Calculated properties

r2SCAN+rVV10 run on Ag (111) deposited on Ba₂HfS₄ (001) finished: shortest distance across = 2.73 Å, interface dipole = 1.46 eV
r2SCAN+rVV10 with HSE06 band edges run on Ta₄N₅ (001) contact on CdTe (110) (remark: this method failed a lab check: a barrier's change between two metals on one substrate) finished: electron barrier = 0.374 eV, hole barrier = 0.917 eV
r2SCAN+rVV10 run on HfO₂ (210) (polar orthorhombic hafnia structure) covered by Fe (110) (remark: this method failed a lab check: a work of adhesion's change between two substrates) finished: work of separation = 1.77 J/m², work of adhesion (at most twice the metal's surface energy) = 1.77 J/m², contact angle = 112 degrees
DFT (r2SCAN) run on amorphous Si0.8Y0.2O1.9 on GaN (remark: a learned potential made the glass) finished: insulator density = 2.66 g/cm³, insulator's optical permittivity = 2.35
r2SCAN+rVV10 run on PrCd (111) deposited on SiC₂N₄ (111) finished: shortest distance across = 2.42 Å, interface dipole = -0.841 eV
r2SCAN+rVV10 run on BaWO₄ (001) deposited on Sr₂TiO₄ (001) finished: work of separation = 0.911 J/m², shortest distance across = 2.49 Å, interface dipole = 1.47 eV
r2SCAN+rVV10 run on Pnnm PtGe2(010) on Fm-3m NiO(100) finished: shortest distance across = 1.97 Å, interface dipole = 1.31 eV
DFT (r2SCAN) run on SnHf₃O₈ in P1 finished: volume = 12 Å³ per atom
r2SCAN+rVV10 run on FeAs₂ (001) deposited on hexagonal MoTe₂ (0001) finished: work of separation = 0.806 J/m², shortest distance across = 2.54 Å, interface dipole = 0.337 eV
r2SCAN+rVV10 run on I-42m Ag2ZnSnS4(103) on Pm-3m RbCaF3(110) finished: work of separation = 0.705 J/m², shortest distance across = 2.02 Å, interface dipole = 0.958 eV
r2SCAN+rVV10 run on GaP (100) deposited on hexagonal GaN (112̄0) finished: work of separation = 1.81 J/m², shortest distance across = 1.92 Å, interface dipole = -0.549 eV
DFT (r2SCAN) run on amorphous B0.6Lu0.4O1.5 on GaN (remark: a learned potential made the glass) finished: insulator density = 5.34 g/cm³, insulator's optical permittivity = 2.79